Calculated properties

crystal	case	method	remark	result
reaction NiCl2(py)(g) + e⁻ → NiCl2⁻(g) + C5H5N(g)	py: pyridine	r2SCAN-D4//ωB97X-D3(BJ)	not checked against measurements	0 K thermochemical threshold energy -1.26 eV
P21/m AuAl(010) with one adsorbed N atom per cell	160 Å² surface cell, cell with β = 92°	PBEsol with spin–orbit coupling + Boltzmann transport	the same calculation in r2SCAN missed its lab check on pure metals; includes a change of the whole surface's reconstruction; a wider cell would probably scatter more	surface diffuseness 1 − p (0 = fully specular) 0.487; excess resistivity × film thickness per surface, thick-film limit, mean over current directions 10.21 μΩ cm nm; resistivity increase due to surface scattering times film thickness, per surface, for thick films carrying current along [100] 11.67 μΩ cm nm; added resistivity times thickness per surface of a thick film (current perpendicular to [100]) 8.77 μΩ cm nm; diffuse electron scattering cross section per defect 42.3 Å²; increase in ρt over the clean surface, normalized to 1 defect per nm² 8.86 μΩ cm nm
amorphous phase of In-Ga-Zn-O with 10:1:1 cation stoichiometry	In atom (bonded to 5 O at 2.08 to 2.21 Å), defect-free, quenched sample 1	HSE06 on r2SCAN geometries	such values missed their lab check, which had only other elements; a learned potential made the glass	¹¹⁵In nuclear quadrupole coupling constant (C_Q) -211 MHz
gas-phase dissociative ionization e⁻ + ZrCl2(OiPr) → ZrCl(OiPr)⁺ + Cl + 2 e⁻	-	PBE0-D3(BJ)//ωB97X-D3(BJ)	not checked against measurements	0 K thermochemical threshold energy 11.61 eV
amorphous phase of In-Ga-Zn-O with 1:4:1 cation stoichiometry	O atom (neighbours Ga at 1.95 Å (which has 3 O), Ga at 1.96 Å (4 O), In at 2.20 Å (5 O), Zn at 2.20 Å (5 O); 2.54 Å from the defect) at an O vacancy (charge +1; the missing O was bonded to 1 In, 2 Ga and 1 Zn; nearest metals Ga at 1.7 Å, Zn at 2.0 Å, Ga at 2.3 Å, In at 2.4 Å and Ga at 3.5 Å)	LAK on r2SCAN geometries	not checked against measurements; a learned potential made the glass; this form is never the stable one in HSE06	¹⁷O isotropic hyperfine coupling constant -56.7 MHz; ¹⁷O hyperfine tensor eigenvalue closest to zero -45.3 MHz; principal value of A(¹⁷O) with the second-largest magnitude -45.8 MHz; principal ¹⁷O HFCC (largest in magnitude) -78.8 MHz
diffusion of the Al vacancy along the metastable form of the coincidence interface of IrAl(110) with O-terminated α-quartz SiO2(0001)	matched at 10:6 surface cells, rotated by 0°, SiO2 strained by 1.4% and -0.6%	DFT-PBEsol	the same calculation in r2SCAN missed its lab check; an idealized interface; the clean interface may be only metastable	migration barrier along [001] 3.41 eV; migration barrier along [1-10] 3.29 eV; lowest-direction migration energy relative to bulk 0.84 eV; migration barrier in the easiest direction minus the bulk's, plus the segregation energy 1.61 eV
halite-type AlN with chromium replacing 16.7% of the host cations	stress-free, one quasi-random Al40Cr8N48 cell	DFT-r2SCAN	not checked against measurements; an electronic state is unsure	a-axis length 4.064 Å
H2S adsorbed on bare W(110)	coverage 0.88 per nm², intact	r2SCAN+rVV10	at best metastable, as a reacted form is lower in r2SCAN+rVV10	surface distortion energy 0.10 eV; deformation energy of the adsorbate 0.02 eV; ΔE_int of the deformed adsorbate and slab -1.53 eV; nonlocal correlation contribution to the adsorption energy (dispersion) -0.25 eV; ΔE_ZPE on adsorption 0.10 eV; highest harmonic vibrational frequency of the adsorbate 2431 cm-1